With PBEsol at r²SCAN's lattice, we obtain for O on F's site next to a vacancy of F in CaF2 in Fm-3m (charge -1, C2v symmetry, local vibrational mode: the 3rd highest of 3) (remark: may lie within the host's longitudinal optical band) a vibrational frequency in the harmonic approximation of 444 cm-1.

With r²SCAN on HSE06 geometries, we obtain for the C$_{Si}$-Ti$_{Si}$ complex in beta-silicon nitride in P6$_3$/m, hexagonal (charge -1, spin 1/2, about Cs symmetry, nucleus: Si with 4 N at 1.68 to 1.76 Å, 3.01 Å from the atom with the most spin, mean of 2 alike) (remark: the isotropic part lacks core polarization) an isotropic hyperfine interaction with the ²⁹Si nucleus of -11.4 MHz and a ²⁹Si anisotropic hyperfine parameter b (with A∥ = a + 2b) of 0.49 MHz.

Calculations on the point defect Ag$_{Ga}$ in CuAu-I ordered In$_{0.5}$Ga$_{0.5}$As in P$\bar{4}$m2, tetragonal (In and Ga in alternate (001) planes (the real alloy is mostly random), charge 0, atom: As with 1 Ga at 2.42 Å, 1 Ag at 2.56 Å and 2 In at 2.61 Å, 2.6 Å from the defect) with DFT-r2SCAN (remark: the ground state's spin is unsure) yield a ground-state Bader charge of As of -0.60 e and a Δq$_{Bader}$(As) relative to the pristine bulk of 0.09 e.

Calculations on an O atom (in C2H3O2; bonded to C, and to Ga of the surface; one of 2 alike) of the adsorbed product of the step OH* + AcOH → OAc* + H2O on hydroxylated β-Ga2O3(010), with 5.8 terminal OH and 5.8 bridging OH per nm² (coverage 0.73 per nm²) with r²SCAN+rVV10 (remark: the product may have lower forms) yield a d(O–C) of 1.26 Å, a bond length between adsorbate O and surface Ga of 2.09 Å and a vertical distance above the highest heavy atom of the adsorbate-free surface of 0.0 Å.

With LAK on r²SCAN geometries, we obtain for In-doped GaN (P63mc, 6.25% of Ga sites substituted, 2.7×10²¹ cm⁻³) (neutral dopants arranged periodically, fixed undoped r2SCAN cell, without spin-orbit interaction) (remark: not checked against measurements) a conduction electron group velocity as a fraction of the undoped band's at the filling level for one electron per dopant atom, corrected for folding by the dopant superlattice of 0.98, a spectral weight retained by the unfolded CB at the energy that one electron per dopant would fill it to of 96 %, an In-projected weight of the conduction band at the E$_F$ expected for one electron per dopant of 6.3 % and a CB weight on replaced host atom (undoped, at E$_F$ for n = N$_{dopant}$) of 2.3 %.

With r²SCAN ΔSCF on r²SCAN+rVV10 geometries, we obtain for a W atom (in Cl5W; bonded to 5 Cl, and to O of the surface) of reacted WCl6 (split into Cl5W (on Hf and O) and Cl (on Hf)) on bare ($\bar{1}$11) surface of monoclinic HfO$_2$ (adsorbed at a surface density of 0.76 × 10¹⁴ per cm²) (remark: its lab check passed, but had no case like this; its calibration, in a metal, may not carry over; other products may be lower; less sure, as electrons probably drifted into a level that the hole pulls down; less sure for a transition metal in a compound) an E$_B$(W 4f7/2) (adsorbate-free surface E$_{vac}$ = 0, calibrated to one experimental line) of 41.07 eV.

Calculations on the point defect Ce$_{Mo}$ in 3R-molybdenum disulphide with r²SCAN+rVV10 (remark: this charge state isn't settled) yield a Q$_{Bader}$(Ce), q = 0 of 1.68 e.

Calculations on an isolated W atom on Cu(100) precovered with 1/4 monolayer of O with r²SCAN+rVV10 (remark: this method missed its lab check on metal adatoms; a lower site may have been missed; the added element's arrangement is assumed; one such structure, met by chance) yield an adsorption energy from the free atom, once it has entered or rearranged the surface of -9.419 eV.

Calculations on a free-standing (0001) film of 2 cation layers cut from wurtzite (P63mc) AlN (2×2 cell, with 3 × (OH⁻ added on the positive face and H⁺ added on the negative face) per 33 Å² cell) with r²SCAN+rVV10 (remark: not checked against measurements; it may have no barrier to the lower form; only metastable) yield a specific surface energy (mean of both faces, relative to the crystal and free H2O at 0 K) of 0.14 J/m2, an E$_{rel}$ (refs. bulk P63mc WZ and free H$_2$O, 0 K) of 74.8 meV per cation and a ΔE above the lowest-energy configuration found for the same film of 160 meV per cation.

With RPBE//rev-vdW-DF2, we obtain for the reaction Ti(CH3)2Cp2* → Ti(cyclo[CCHCHCHCH])(CH3)2(Cp)* + H* on Si-terminated C54-TiSi2(111) precovered with 7.7 CH3 per nm² (surface cell area 1.82 nm²) (remark: the surface itself rearranges) a transition-state energy relative to the gas-phase reactant of 4.20 eV.

Calculations on V_O filled by two H in low-density amorphous InGaZnO$_4$ (mass density 4.75 g/cm³) (E$_F$ = CBM, chemical-potential references ½O$_2$, ½H$_2$) with HSE06 (relaxed in HSE06) (remark: a learned potential made the glass; not checked against measurements) yield a formation energy standard deviation among defect sites, charge 0 of 0.44 eV.

With r²SCAN+rVV10 on rev-vdW-DF2 geometries, we obtain for an ordered monolayer of the alcohol C12H26O (R-OH → RO* + ½ H2, R = dodecyl) on clean Ta(110) (remark: not checked against measurements; a small difference, which magnifies errors) a reaction energy ΔE$_r$ per molecule inserted into the monolayer (from 3.72 to 4.35 molecules/nm², negative if downhill) of -2.9 eV and a reaction energy ΔE$_r$ per molecule inserted into the monolayer (from 4.35 to 5.21 molecules/nm², negative if downhill) of -2.8 eV.